Computed values

According to HSE, the (010) surface plane of RbGeF₂Cl (space group P2₁/m) (18.0 Å film) has a theoretical minimum direct energy gap of 4.660 eV.
At the r²SCAN+D3(BJ)-ATM level, a two-dimensional structure of ordered W₀.₅Mo₀.₅S₁.₅Se₀.₅ (space group Pmc2₁) (1 layer) shows a theoretical minimum direct energy gap of 1.812 eV.
At the HSE level, the (010) surface plane of PbSnS₂ (space group C2/m) (8.2 Å film) shows a theoretical minimum direct energy gap of 1.999 eV.
At the HSE level, the (11-20) surface plane of LiBa₂CuP₂ (space group P-6m2) (10.7 Å film) shows a theoretical minimum direct energy gap of 1.341 eV.
At the r²SCAN+D4 level, the (11-20) surface of In3GaPAs3 (space group P3m1) (4.2 Å film) shows a theoretical minimum direct energy gap of 2.106 eV.
At the GGA-PBEsol level, the (010) surface of avogadrite (KBF4) (space group Pnma) (8.2 Å film) shows a theoretical minimum direct energy gap of 7.366 eV.
At the HISS level, the (010) surface plane of Sr₂ZrSnO₆ (space group P2₁/c) (11.5 Å film) shows a theoretical minimum direct energy gap of 5.095 eV.
According to HSE12, Cd₂ZnS₃ (space group P6₃mc) has a theoretical minimum direct energy gap of 2.710 eV.
At the r²SCAN level, the (100) surface plane of Tl₅BiTe₄ (space group C2/m) (9.6 Å film) shows a theoretical minimum direct energy gap of 1.022 eV.
According to HSE, the (010) surface plane of ordered Mg₀.₅Cd₀.₅S (space group Cm) (6.1 Å film) has a theoretical minimum direct energy gap of 3.483 eV.
According to AM05, the (110) surface of CsRbTe3 (space group Cmc21) (6.8 Å film) has a theoretical minimum direct energy gap of 1.179 eV.
At the r²SCAN level, CsLiTeCl₆ (space group P312) shows a theoretical minimum direct energy gap of 3.413 eV.
According to r²SCAN+D3(BJ), the (100) surface plane of Al₆PAs₅ (space group C2) (12.0 Å film) has a theoretical minimum direct energy gap of 1.428 eV.
According to HISS, the (010) surface of Ca2SiO4 (space group C2/c) (11.0 Å film) has a theoretical minimum direct energy gap of 5.974 eV.
At the HISS level, the (010) surface plane of ordered In₀.₅Ga₀.₅BAs₂ (space group P1) (5.5 Å film) shows a theoretical minimum direct energy gap of 0.680 eV.
According to AM05, the (010) surface plane of BaCuBiSe₃ (space group P2₁/m) (10.4 Å film) has a theoretical minimum direct energy gap of 0.838 eV.